Simulation summary

Compound, Symmetry, Case, Functional, Result
VZn(001) surface, #67, slab: large, r2SCAN meta-GGA, adsorption energy of O by r2SCAN 0.38 eV
RhPtAs4, #14, slab: large, r2SCAN meta-GGA, adsorption energy of O by r2SCAN 1.20 eV; adsorption energy of OH by r2SCAN -0.27 eV; adsorption energy of O less that of OH by r2SCAN 1.47 eV
Ti9Pt2C8, R-3m, "(0001) surface, slab: large", r2SCAN meta-GGA, adsorption energy of O by r2SCAN 0.76 eV
CoNi3Pt2(001) surface, #2, slab: large, r2SCAN meta-GGA, adsorption energy of O by r2SCAN 0.86 eV
ScTa2C3(010) surface, #71, slab: large, r2SCAN meta-GGA, adsorption energy of O by r2SCAN -0.18 eV; adsorption energy of OH by r2SCAN -0.53 eV; adsorption energy of O less that of OH by r2SCAN 0.35 eV
PdAg2(001) surface, #139, slab: large, r2SCAN meta-GGA, adsorption energy of O by r2SCAN 1.95 eV; adsorption energy of OH by r2SCAN 0.31 eV; adsorption energy of O less that of OH by r2SCAN 1.64 eV
FeB, Cmcm, "(010) surface, slab: large", r2SCAN meta-GGA, adsorption energy of O by r2SCAN -0.40 eV
Co5Pt4(201) surface, #12, slab: large, r2SCAN meta-GGA, adsorption energy of O by r2SCAN -0.35 eV
Co15Ge2Si3(1110) surface, #139, -, r2SCAN meta-GGA, adsorption energy of O by r2SCAN -0.12 eV
pyrite-type RhTe2(100) surface, -, slab: large, r2SCAN meta-GGA, adsorption energy of O by r2SCAN 1.93 eV; adsorption energy of OOH by r2SCAN 3.78 eV; adsorption energy of O less that of OOH by r2SCAN -1.85 eV
MnCoPtSn(100) surface, #129, -, r2SCAN meta-GGA, adsorption energy of O by r2SCAN 0.24 eV
Ni2Cu5Sn4Sb4(0001) surface, #164, slab: large, r2SCAN meta-GGA, adsorption energy of O by r2SCAN 1.19 eV
Fe5B6(131) surface, #65, -, r2SCAN meta-GGA, adsorption energy of O by r2SCAN -0.80 eV
Mn2Co2PdSb2(112) surface, #115, slab: large, r2SCAN meta-GGA, adsorption energy of O by r2SCAN -0.62 eV
Ni2Cu4Ag4Al5, I4/mmm, "(001) surface, slab: large", r2SCAN meta-GGA, adsorption energy of O by r2SCAN 1.58 eV